* AgCu₂Ru₅ (Cm, no. 8): SOGGA (remark: doubtful: it includes the strain energy of another functional's geometry) formation energy 0.3 eV per atom
* CaSnCl₄ (C2/m, no. 12): r²SCAN+rVV10 formation energy -1.9 eV per atom